Calculated properties

Task: estimate the PBEsol+D3(BJ) result for the Al(110) surface (d_slab = 8.5 Å) (remark: doubtful: it includes the strain energy of another functional's geometry).
Answer: surface energy 1.65 J/m2
Measurements on Al (Fm-3m) find a mean surface energy of 0.98 J/m² (crystal-vapor).

Task: estimate the LDA result for As incorporated on the C sublattice (site 2 of 5) in 15R-SiC (1 out of 20) (remark: doubtful: it includes the strain energy of another functional's geometry).
Answer: substitution energy 3.86 eV

Q: What does PBE give for a (110) film of FePt (about 8 Å thick, with Mo for the outermost Fe) (remark: doubtful)?
A: The magnetic moment is 0.44 μB/atom.

Q: What does PET-MAD-S 1.6 (machine-learned potential) give for MoW2Si6 (No. 12)?
A: The formation energy is -0.36 eV/atom.